Q: What does LAK on r²SCAN geometries give for 4H-SiC:Al (P63mc, [Al] = 3.0×10²¹ cm⁻³, 6.25% of C sites) (periodic array of neutral dopants, site beside 4 Si (hexagonal), at the undoped r2SCAN lattice, site symmetry 3m, no spin-orbit coupling) (remark: not checked against measurements; another form is close in energy, and other methods may prefer it)?
A: The computed mean energy of the lowest majority-spin impurity band in the gap (above the valence band edge) is 0.45 eV, the computed bottom of the lowest majority-spin impurity band in the gap (above the valence band edge) is -0.27 eV, the computed top of the lowest majority-spin impurity band in the gap (above the valence band edge) is 1.13 eV, the electron filling of the lowest-lying majority-spin impurity band within the bandgap is 100 %, the share on Al of the lowest majority-spin impurity band in the gap is 20 % and the share on Al's neighbors of the lowest majority-spin impurity band in the gap is 35 %.

Task: estimate the HSE06 on r²SCAN geometries result for β-Ga2O3 (C2/m) with Mo on 4.17% of the Ga sites (1.6×10²¹ cm⁻³) (periodic array of neutral dopants, site beside 6 O, at the undoped r2SCAN lattice, no spin-orbit coupling) (remark: not checked against measurements).
Answer: computed mean energy of the lowest majority-spin impurity band in the gap (above the valence band edge) 2.36 eV, computed bottom of the lowest majority-spin impurity band in the gap (above the valence band edge) 2.33 eV, computed top of the lowest majority-spin impurity band in the gap (above the valence band edge) 2.39 eV, electron filling of the lowest-lying majority-spin impurity band within the bandgap 100 %, share on Mo of the lowest majority-spin impurity band in the gap 81 % and share on Mo's neighbors of the lowest majority-spin impurity band in the gap 10 %

Task: estimate the LAK on r²SCAN geometries result for 4H-SiC:Ga (P63mc, [Ga] = 3.0×10²¹ cm⁻³, 6.25% of C sites) (periodic array of neutral dopants, site beside 4 Si (hexagonal), at the undoped r2SCAN lattice, site symmetry 3m, no spin-orbit coupling) (remark: not checked against measurements; another form is close in energy, and other methods may prefer it; the valence band edge is ill-defined).
Answer: computed mean energy of the lowest majority-spin impurity band in the gap (above the valence band edge) 0.91 eV, computed bottom of the lowest majority-spin impurity band in the gap (above the valence band edge) 0.51 eV, computed top of the lowest majority-spin impurity band in the gap (above the valence band edge) 2.37 eV, electron filling of the lowest-lying majority-spin impurity band within the bandgap 97 %, share on Ga of the lowest majority-spin impurity band in the gap 34 % and share on Ga's neighbors of the lowest majority-spin impurity band in the gap 27 %

Task: estimate the HSE06 on r²SCAN geometries result for 4H-SiC:Sb (P63mc, [Sb] = 3.0×10²¹ cm⁻³, 6.25% of C sites) (periodic array of neutral dopants, site beside 4 Si (hexagonal), at the undoped r2SCAN lattice, site symmetry 3m, no spin-orbit coupling) (remark: not checked against measurements; another form is close in energy, and other methods may prefer it; the valence band edge is ill-defined).
Answer: computed mean energy of the lowest majority-spin impurity band in the gap (above the valence band edge) 0.080 eV, computed bottom of the lowest majority-spin impurity band in the gap (above the valence band edge) -0.27 eV, computed top of the lowest majority-spin impurity band in the gap (above the valence band edge) 0.90 eV, electron filling of the lowest-lying majority-spin impurity band within the bandgap 100 %, share on Sb of the lowest majority-spin impurity band in the gap 36 % and share on Sb's neighbors of the lowest majority-spin impurity band in the gap 16 %

Task: estimate the TASK on r²SCAN geometries result for β-Ga2O3 (C2/m) with W on 1.67% of the Ga sites (6.3×10²⁰ cm⁻³) (periodic array of neutral dopants, site beside 6 O, at the undoped r2SCAN lattice, site symmetry m, no spin-orbit coupling) (remark: not checked against measurements).
Answer: computed mean energy of the lowest majority-spin impurity band in the gap (above the valence band edge) 3.41 eV, computed bottom of the lowest majority-spin impurity band in the gap (above the valence band edge) 3.41 eV, computed top of the lowest majority-spin impurity band in the gap (above the valence band edge) 3.42 eV, electron filling of the lowest-lying majority-spin impurity band within the bandgap 100 %, share on W of the lowest majority-spin impurity band in the gap 81 % and share on W's neighbors of the lowest majority-spin impurity band in the gap 9 %

Q: What does TASK on r²SCAN geometries give for Ga-doped 3C-SiC (F-43m) with 3.7% of the C sites substituted (1.8×10²¹ cm⁻³) (periodic array of neutral dopants, at the undoped r2SCAN lattice, no spin-orbit coupling) (remark: not checked against measurements; the valence band edge is ill-defined)?
A: The computed mean energy of the lowest majority-spin impurity band in the gap (above the valence band edge) is 0.42 eV, the computed bottom of the lowest majority-spin impurity band in the gap (above the valence band edge) is -0.08 eV, the computed top of the lowest majority-spin impurity band in the gap (above the valence band edge) is 1.52 eV, the electron filling of the lowest-lying majority-spin impurity band within the bandgap is 100 %, the share on Ga of the lowest majority-spin impurity band in the gap is 33 % and the share on Ga's neighbors of the lowest majority-spin impurity band in the gap is 27 %.